At the ωB97X-D3(BJ) level, gaseous AcOH⁺ (doublet, cation of: acetic acid) shows a shortest C–H bond length of 1.090 angstrom, a longest C–H bond length of 1.095 angstrom, a C-C internuclear distance of 1.490 angstrom, a shortest C–O bond length of 1.255 angstrom, a longest C–O bond length of 1.282 angstrom and a distance between bonded oxygen and hydrogen atoms of 0.978 angstrom.
At the ωB97M-V//r2SCAN+rVV10 level, the reaction RuO4 → RuO3* + O* (with further changes of bonds, opening one of the surface's Si-N bonds) on a-Si3N4 surface at coverages of 4.3 nm⁻² for F and 4.3 nm⁻² for NH (1.16 nm² supercell) (remark: not checked against measurements; its edge-sharing tetrahedra may be unusually reactive; one patch of a glass that a learned potential made; the slab has a lower form) shows a final-state energy with products adsorbed, relative to reactants at infinite separation of -2.62 eV.
According to harmonic transition-state theory on rev-vdW-DF2, the reaction SiHI2* → SiI2* + H* on Cu(111) (remark: this method missed its lab check on barriers; only an estimate, as no saddle converged; a reactant or product has no intact minimum) has a log10 of the reverse reaction rate per site in s⁻¹ at unit coverages and 300 °C of 13.1.
According to HSE06 on r2SCAN+rVV10 geometries, the 180° domain wall on (110) in polar orthorhombic (Pca21) ZrO2 (a twin that exchanges a and b, by the operation (b,-a,-c)) (remark: not checked against measurements) has a computed bandgap energy (of a single domain, on the supercell's k-mesh) of 5.56 eV, a computed bandgap energy (with the walls, on the supercell's k-mesh) of 5.46 eV, a valence band edge relative to the single-domain value of 0.03 eV and a conduction band edge relative to a single domain's of -0.08 eV.
According to HSE06 on r2SCAN geometries, an In atom (bonded to 5 O; 3.35 Å from the defect) at an O vacancy holding one H (charge -1; as H on metal; the missing O was bonded to 1 In, 1 Ga and 2 Zn; nearest metals Zn at 1.9 Å, Ga at 1.9 Å, In at 2.3 Å, Zn at 2.4 Å and Ga at 3.5 Å) in low-density a-InGaZnO4 model with ρ = 5.53 g·cm⁻³ (remark: such values missed their lab check, which had only other elements; a learned potential made the glass; it may ionize in a larger cell; metals trap two of the electrons, and in HSE06 such forms are almost never as stable as charge +1) has a ¹¹⁵In NMR quadrupolar coupling parameter C_Q of -100 MHz.
According to detailed balance with unit sticking on rev-vdW-DF2, SiFI3/NiSi(111) with mixed Ni/Si termination (remark: this method missed its lab check on binding energies) has a desorption rate constant at 200 °C, log10(k/s⁻¹) of 10.3, a desorption rate constant at 300 °C, log10(k/s⁻¹) of 11.4 and a desorption rate constant at 400 °C, log10(k/s⁻¹) of 12.2.
At the ωB97M-V//ωB97X-D3(BJ) level, gaseous InCpMe⁻ (rearranged, anion of: (cyclopentadienyl)(methyl)indium) shows a spin multiplicity of the ground state of 1.
According to r2SCAN+rVV10, a surface Ru atom (bonded to H and 9 Ru; 1.2 Å below the adsorbate-free surface's top heavy atom) beside intact adsorbed C2H6 on 0.25 ML O(hcp)/Ru(0001)-(2×2) (adsorbate coverage of 0.99 per nm²) has a d(Ru–H) of 2.01 angstrom, a lower end of the Ru–Ru bond-length range of 2.57 angstrom and a maximum bond distance r_max(Ru–Ru) of 2.71 angstrom.
At the r2SCAN+rVV10 level, the etch step *AlF3 + *O + HF(g) + H2O(g) → *AlF3-F + *O-H + H2O(g) (HF splitting its H-F bond over AlF3 and O, with H2O as the proton's relay) on fluorinated α-Al2O3(0001), with 15.3 bridging F per nm² (1.37 nm² surface cell) (remark: not checked against measurements; a lower path may exist; a surface atom is also pulled from its site) shows a forward barrier from the adsorbed state of 3.06 eV, a ΔE‡ measured from the separated reactants of 2.30 eV and a backward barrier from the surface-bound products of 2.96 eV.
At the a collision-limit estimate on r2SCAN-D4//PBE0-D3(BJ) level, the gas-phase reaction Cu(OAc)2 → Cu(OAc) + OAc (remark: not checked against measurements) shows an upper-limit estimate of log10(k_∞ / s⁻¹) at T = 200 °C of -21.1, an upper-limit estimate of log10(k_∞ / s⁻¹) at T = 300 °C of -13.9 and an upper-limit estimate of log10(k_∞ / s⁻¹) at T = 400 °C of -8.9.
According to PBE0-D3(BJ), gaseous [ZnH(OtBu)]2 has a Zn-H bond distance, center to ligand of 1.519 angstrom, a minimum Zn-O distance from the central atom to a ligand of 1.933 angstrom, a max. Zn-O bond length (central atom to ligand) of 1.942 angstrom, a central Zn atomic charge from intrinsic atomic orbitals of 1.26 e, a Q_Bader of the central Zn of 1.01 e and a through-space distance between the two central atoms of 2.953 angstrom.
According to DD-PBE0 on HSE06 geometries, the (C_O–H_i) defect complex in monoclinic HfO2 [P21/c] (charge 0, spin 1/2, on the O site with 3 Hf at a mean 2.08 Å, about C1 symmetry, nucleus: O with 4 Hf at 2.12 to 2.25 Å, 2.62 Å from the atom with the most spin) (remark: this charge is never the stable one) has an isotropic ¹⁷O hyperfine constant A_iso of -7.31 MHz, an axial component of the ¹⁷O hyperfine tensor, (A∥ − A_iso)/2 of -3.78 MHz, an eQV_zz/h at the ¹⁷O nucleus of -0.68 MHz and an atomic spin population (Voronoi partitioning) of 0.022 electrons.
According to ωB97M-V//ωB97X-D3(BJ), gaseous SbH2 (name: antimony dihydride) has a change in cation energy upon geometry optimization from the neutral structure of 0.00 eV and a ΔE_relax (anion, neutral geometry → anion geometry) of 0.00 eV.
At the scalar-relativistic CCSD(T) level, a two-atom system of uncharged Zr and Rh in free space (lowest state identified, atoms colliding head-on, vs. initial relative kinetic energy) (remark: not checked against measurements) shows a minimum approach distance at an energy of 1 eV of 1.633 angstrom, a minimum approach distance at an energy of 3 eV of 1.589 angstrom, a minimum approach distance at an energy of 10 eV of 1.486 angstrom, a minimum approach distance at an energy of 30 eV of 1.332 angstrom, a minimum approach distance at an energy of 100 eV of 1.115 angstrom and a minimum approach distance at an energy of 300 eV of 0.905 angstrom.
At the r2SCAN+rVV10 level, Na adatom on freestanding 1T-PtSe2 (monolayer) with an isolated Pt vacancy (remark: this method missed its lab check; a much deeper state that heals the lattice may be missing) shows an E_ads at the most favorable site, referenced to the isolated atom, positive for binding of 2.58 eV, an energy at the most stable site relative to bulk Na of -1.44 eV and an energy at the most stable site relative to an adatom on the pristine sheet of -0.87 eV.
At the PBEsol level, tetragonal LaCuSb2 [P4/nmm] (r2SCAN-optimized geometry) (remark: without dispersion, so weakly bound layers or chains may lie too far apart) shows a mean Fermi velocity v_F of 9.17 ×10⁵ m/s.
According to r2SCAN+rVV10, a free-standing HfO2 slab (parent phase: monoclinic P21/c, orientation: (-111), cation layers: 6) (2×1 cell, bare, doped with 2 Al for Hf and 1 O vacancy per 87 Å² cell, dopants in the middle layers) (remark: not checked against measurements; the k-mesh can miss a band edge) has a higher of the two faces' vacuum levels minus the valence band edge energy of 6.85 eV, a surface ionization potential on the side where the vacuum level lies lower of 6.82 eV, a χ (face with higher E_vac) of 2.65 eV, an electron affinity χ at the face with the lower vacuum level of 2.62 eV and a computed bandgap energy (counting any surface states) of 4.20 eV.
According to r2SCAN-D4//PBE0-D3(BJ), the gas-phase reaction Zr(MeCp)2Me(OMe) + H2O → Zr(MeCp)2(OH)(OMe) + CH4 (remark: not checked against measurements; the barrier from the reactants' complex may be much higher) has a ΔH‡ (298 K), one step, relative to separated reactants of 27.0 kJ mol⁻¹.
According to ωB97M-V//ωB97X-D3(BJ), SiBrI3⁻(g) → SiI3(g) + Br⁻(g) (remark: not checked against measurements) has a ΔE_diss(0 K) of 2.05 eV.
At the PBE0-D3(BJ)//ωB97X-D3(BJ) level, the gas-phase dissociative electron attachment e⁻ + nBuOH → CH3CH2CH2CHOH + H⁻ (parent molecule: 1-butanol) (remark: not checked against measurements) shows a reaction threshold energy from thermochemistry at 0 K of 3.24 eV.
According to r2SCAN, β′-AgCd (r2SCAN-optimized geometry) (remark: the lattice has imaginary phonons at 295 K in one or more functionals) has a ρ₀ × λ, isotropic constant electron mean free path of 9.08 ×10⁻¹⁶ Ω m².
At the r2SCAN on r2SCAN+rVV10 geometries level, a C atom (bonded to 2 H and 2 C; C-C 1.50 to 1.53 Å; one of 2 alike) of gaseous cyclohexene (molecule in isolation) shows a C Bader charge (ground state) of 0.05 e and a final-state partial charge on C from Bader analysis, including the charge of the core hole of -1.08 e.
According to LDA, Ge-doped tetragonal ZrO2 (P42/nmc) with 6.25% of the cation sites substituted (coherent with the (111) plane of the polar phase at +1% biaxial strain, in its own most stable orientation, one SQS supercell (Zr30Ge2O64)) (remark: the same calculation in r2SCAN+rVV10 missed its lab check) has a mean strain-clamped static permittivity, electronic plus ionic of 36.4, a static relative permittivity perpendicular to the film plane, strain held fixed, 4-fold axis inclined about 55° to the normal of 31.5, a lowest principal clamped static permittivity ε^S of 21.0, an intermediate principal static κ at fixed strain of 39.3 and a highest principal static k value at fixed strain of 48.9.
At the ωB97M-V/SMD//B3LYP-D4 level, the aqueous oxidation of the Si-Sb bond of SiH2(OH)-SbH2 (a cluster model of antimony-doped silicon) by peracetic acid (stepwise oxidative pathway, 1 M etchant, 3 added explicit waters) (remark: this method missed its lab check) shows a ΔE_el(separated reactants → product complex) of -470.9 kJ mol⁻¹.
At the ωB97X-D3(BJ) level, an intermediate in the addition MoOCl4(g) + BCl3(g) → Mo(BCl2O)Cl5(g) (2S+1 = 1, both reactant-side and product-side bonds present) shows a B–Cl separation for the bond that undergoes scission in the reaction of 1.95 angstrom, a B–Cl Mayer BO (bond cleaved in the reaction) of 0.77, a Mo–Cl distance (bond formed in the reaction) of 2.59 angstrom, a Mayer bond order of the Mo–Cl bond formed in the reaction of 0.62, a B–O distance (bond formed in the reaction) of 1.52 angstrom and a Mayer bond order of the B–O bond formed in the reaction of 0.76.
According to HSE06 ΔSCF on r2SCAN+rVV10 geometries, an O atom (bonded to C, and to Si of the surface) of intact adsorbed tBuCOOH on dehydrated amorphous SiO2 surface exposing strained silicon atoms and bearing 1.4 free OH groups per square nanometer (adsorbate coverage of 0.69 per nm²) (remark: not checked against measurements; one small patch, and a learned potential made the glass; the surface is metastable, as it has a lower form; at best metastable, as a reacted form is lower) has a core-level O 1s binding-energy shift (relative to O bonded to C in gaseous tBuCOOH) of 1.91 eV.
According to B2GP-PLYP-D3(BJ)//ωB97X-D3(BJ), the electron-attachment-induced cleavage of vapor-phase MoF5(SH) into neutral MoF4(SH) and the atomic fluorine anion (remark: not checked against measurements) has a reaction threshold energy from thermochemistry at 0 K of -0.22 eV.
According to rev-vdW-DF2, Mo(PF3)6 adsorbed on Mo(110) has an adsorption-induced change in zero-point energy of 0.02 eV, a net charge of the adsorbed species by Bader analysis of -0.16 e, a ΔΦ_ads at an area of 1.75 nm² per adsorbate of -0.16 eV and a highest harmonic vibrational frequency of the adsorbate of 909 cm⁻¹.
According to RPBE//rev-vdW-DF2, CHCHCHCC on the silicon-terminated PtSi(011) surface, Miller index referred to axes b < a < c (remark: the same calculation in rev-vdW-DF2 missed its lab check; the surface itself rearranges) has a formation energy referenced to gas-phase CH4 and H2 of 8.08 eV.
At the ωB97X-D3(BJ) level, gaseous CrOCl3 (name: trichlorooxochromium) shows a Cr–O interatomic distance of 1.511 angstrom, a smallest chromium–chlorine internuclear separation (central atom to ligand) of 2.102 angstrom, a center-to-ligand d_max(Cr–Cl) of 2.117 angstrom, a narrowest Cl–Cr–Cl angle of 104 °, a ∠(Cl–Cr–Cl)_max of 115 ° and a min ∠Cl-Cr-O of 105 °.
At the ωB97M-V without VV10//ωB97X-D3(BJ) level, gaseous TaF5(py) (name: pentafluoro(pyridine)tantalum) (remark: not checked against measurements) shows a mean static electronic polarizability ⟨α⟩ of 15.3 Å³.
According to r2SCAN, a Zn atom (bonded to 4 O; 2.98 Å from the defect) at interstitial H (charge -1; as H on metal; nearest metals In at 1.8 Å, Zn at 2.3 Å, In at 2.8 Å, Zn at 3.0 Å and Zn at 3.1 Å) in a-In–Ga–Zn–O with cation ratio In:Ga:Zn = 4:2:3 (remark: not checked against measurements; a learned potential made the glass; usually not the lowest form at this charge; without the cell's charged background, about 0.2 eV higher per unit of positive charge; with the core hole its sign may differ) has an initial-state zinc 1s core-electron binding energy minus its mean value in the film without defects of 0.42 eV and an initial-state Zn 1s core-level shift (CLS) from the same atom's binding energy in the pristine structure of 0.08 eV.